First-principles data

According to GGA-PBE, monoclinic ZnGeO3 (zinc metagermanate) (No. 15) (under uniaxial strain of +3.6% in the [001] direction, other dimensions fixed) has an electron effective mass of 0.28 m_e. According to GGA-PBE, HfSi3C4 (P3m1) (remark: doubtful) has an electron effective mass of 0.83 m_e.